Calculated properties

At the DFT-HSE06 level, P substituting for Si (site 2 of 5) in Sn2Si5 in C2/m (1 in 30) shows a substitution energy of 0.56 eV. According to BEEF-vdW, As_{Se} in CdHg₃SeTe₃ in R3m (1 in 4) (remark: doubtful: it includes the strain energy of another functional's geometry) has a substitution energy of 1.15 eV.